DFT results

We ran DD-RSH-CAM on monoclinic C₅H₅F₃GaN (space group P2₁/c) and found that its computed E_g^dir is 6.474 eV. When InScN2 (space group P-3m1) (on the lattice of GaScN2) is calculated with r2SCANh, the computed VBM–CBM gap is 2.74 eV. When monoclinic InCuI₄ (space group C2/m) is calculated with HSE, the computed E_g^dir is 0.827 eV. We ran GGA-PBEsol on cubic Rh₂FeGe (space group Fm3̄m) and found that its E_form is -0.27 eV/atom. When orthorhombic PtLa₄O₈ (space group Cmmm) is calculated with r²SCAN (remark: doubtful), the orientationally averaged effective hole mass (harmonic average) is 9.250 m₀. We ran rMS-RPBEl on Sc3PTe2 (space group C2/c) (remark: doubtful: it includes the strain energy of another functional's geometry) and found that its E_form is -1.30 eV/atom. We ran PET-MAD-S 1.6 (machine-learned potential) on cubic AuAgTi₆ (space group Pm3̄) and found that its E_form is -0.18 eV/atom. When monoclinic SnZnAg₂SeTe₃ (space group Cm) (lattice fixed to that of Ag₂ZnSnSTe₃) is calculated with GGA-PBEsol, the mean NN distance is 2.557 angstrom and the average distance from the Se site to its 4 nearest neighbors is 2.537 angstrom. We ran SevenNet-l3i5 (machine-learned potential) on tetragonal PtTiO₄ (space group P4̄2₁m) and found that its volume is 11.2 A^3/atom. When CdI2-type MgI₂ is calculated with HSE06@PBE, the computed E_g^dir is 4.689 eV. When trigonal Au₇PdCu (space group P3̄1c) is calculated with EAM (force field), the S-wave velocity of the polycrystalline material is 1.365 km/s and the θ_D^el is 182.0 K. When monoclinic C₂N₂O₆S₂ (space group C2/c) (at a pressure of 4.5 GPa) is calculated with rVV10 (remark: doubtful: the cell isn't fully relaxed; without LO-TO splitting), the ω_max(Γ) is 1646 cm^-1.